Task: estimate the r²SCAN+D3(BJ) result for Ir6NbW in P-6m2, #187.
Answer: V/N 14 A^3/atom

Task: estimate the HISS result for BeCd2Zn2Te5 in Imm2.
Answer: calculated band gap E_g 2.4 eV

Q: What does MACE-MPA-0 (machine-learned potential) give for Au3Hf in I4/mmm, #139?
A: The V/N is 18 A^3/atom.

Q: What does PET-MAD-S 1.6 (machine-learned potential) give for ClHN2Sr4 in R-3m, #166?
A: The polycrystalline shear modulus in the Voigt-Reuss-Hill approximation is 35.72 GPa, the Young's modulus E in the Hill approximation is 85.11 GPa, the elastic stiffness coefficient c11 is 102.6 GPa, the elastic stiffness coefficient c12 is 26.37 GPa, the elastic stiffness coefficient c13 is 18.19 GPa and the elastic stiffness coefficient c33 is 85.70 GPa.